DFT results

Within DFT-r2SCAN, MgBeZn$_{2}$Te$_{4}$(11-20) surface [P3m1, #156] (thickness t = 8.5 Å) is found to have an electron affinity of 2.88 eV.
A freestanding sheet of HfTeHI [R3m, #160] (2 layers thick) was studied in DFT (LDA) (remark: doubtful), where its electron affinity equals 2.61 eV.
Within DFT-r2SCAN, a neutral W vacancy defect (v$_\text{W}$) in a sheet of WMoS$_{2}$Te$_{2}$ (supercell of 36 atoms) (remark: doubtful) is found to have an electron affinity of 4.33 eV.
Within DFT-r2SCAN, a (110) thin film of RbScO$_{2}$ (thickness ≈ 10 Å, indices referred to the ordered cell, Na substituted for the outermost Rb) is found to have an electron affinity of 1.64 eV.
Rb$_{2}$Cd$_{2}$OSe$_{2}$(010) surface [C2/m, #12] (thickness t = 10.6 Å) was studied in DFT-PBEsol, where its electron affinity equals 3.13 eV.
Within rev-vdW-DF2, a (100) thin film of Ba$_{2}$Cu$_{2}$O$_{3}$ (thickness ≈ 13 Å, indices referred to the ordered cell) is found to have an electron affinity of 1.99 eV.
Within optPBE-vdW, the (11-20) surface of MgZn2SSe2 [P3m1] (6.0 Å film) is found to have an electron affinity of 3.81 eV.
InGa$_{3}$N$_{2}$Sb$_{2}$(010) surface [Cm, #8] (thickness t = 5.7 Å) was studied in DFT-r2SCAN, where its electron affinity equals 4.21 eV.
Within DFT-r2SCAN, a (010) film of Cd2HgTe3 (about 14 Å thick ({110} on the underlying cubic axes), with Se for the outermost Te) is found to have an electron affinity of 4.40 eV.
Within DFT (LDA), Na$_{5}$BrI$_{4}$(100) surface [I4/mmm, #139] (thickness t = 9.0 Å) is found to have an electron affinity of 2.91 eV.
A sheet of Sn3GeS4Se4 was studied in HISS, where its electron affinity equals 5.26 eV.
The (100) surface of Ga5PSb4 [Imm2] (8.5 Å film) was studied in DFT-PBEsol, where its electron affinity equals 4.01 eV.
Ga$_{4}$N$_{2}$PAs(010) surface [Cm, #8] (thickness t = 7.1 Å) was studied in DFT (LDA), where its electron affinity equals 4.47 eV.
Sr$_{5}$Se$_{4}$Te(100) surface [I4/m, #87] (thickness t = 19.9 Å) was studied in GAM, where its electron affinity equals 2.31 eV.
γ-manganese(IV) oxide(001) surface [C2/m, #12] (thickness t = 10.5 Å) was studied in HISS (remark: not the ground state), where its electron affinity equals 6.92 eV. Experiment gives MnO2 (β, P42/mnm) an electron affinity of 5.29 eV (pyrolytic, high vacuum after heat treatment).
Within DFT-r2SCAN, gallium(III) antimonide(11-20) surface [R-3m, #166] (thickness t = 8.7 Å) is found to have an electron affinity of 4.15 eV. In the lab, GaSb (F-43m) shows an electron affinity of 4.1 eV.
Within DFT-PBEsol, elpasolite Rb$_{2}$NaCrF$_{6}$(110) surface (thickness t = 5.9 Å) is found to have an electron affinity of 2.23 eV.
CsCuAs(010) surface [C2/m, #12] (thickness t = 4.1 Å) was studied in DFT (LDA), where its electron affinity equals 2.42 eV.
Within DFT-r2SCAN, RuPSe(010) surface [P2$_{1}$/c, #14] (thickness t = 11.8 Å) is found to have an electron affinity of 4.75 eV.
CdHgZnS$_{3}$(100) surface [P2$_{1}$, #4] (thickness t = 18.1 Å) was studied in DFT (LDA), where its electron affinity equals 4.86 eV.
Within sX-LDA, HPbOI(010) surface [Pnma, #62] (thickness t = 8.3 Å) is found to have an electron affinity of 2.47 eV.
Within rVV10, a sheet of Bi2Sb2STe5 [P2/m] (2 layers) is found to have an electron affinity of 4.76 eV.
Within DFT-HSE06, the (010) surface of RbKSe5 [Cm] (8.4 Å film) is found to have an electron affinity of 2.88 eV.
Within DFT-HSE06, Cs$_{2}$IrFCl$_{5}$(100) surface [I4mm, #107] (thickness t = 10.7 Å) is found to have an electron affinity of 5.89 eV.
A freestanding sheet of GeSSe [Pmm2, #25] (3 layers thick) was studied in HSE06+D3 (remark: doubtful), where its electron affinity equals 3.70 eV.
Po_S in a sheet of Re2 S1 Se1 Te2 (1 out of 6) was studied in DFT-r2SCAN (remark: doubtful), where its electron affinity equals 4.00 eV.
MgZnO$_{2}$(010) surface [Pmc2$_{1}$, #26] (thickness t = 5.6 Å) was studied in WC, where its electron affinity equals 3.04 eV.
The (100) surface plane of potassium cuprate(III) [Cmcm, #63] (thickness t = 11.2 Å) was studied in GAM, where its electron affinity equals 3.52 eV.
Within HISS, GaAlNAs(100) surface [Pmn2$_{1}$, #31] (thickness t = 3.5 Å) is found to have an electron affinity of 3.20 eV.
Na$_{2}$ZnPH(100) surface [P2$_{1}$/m, #11] (thickness t = 6.0 Å) was studied in DFT-PBEsol, where its electron affinity equals 1.29 eV.
Cs$_{3}$BAs$_{2}$(110) surface [C2/c, #15] (thickness t = 20.2 Å) was studied in DFT-HSE06, where its electron affinity equals 1.07 eV.
The (100) surface of Pb2SeTe [Pmn21] (6.8 Å film) was studied in HISS, where its electron affinity equals 3.96 eV.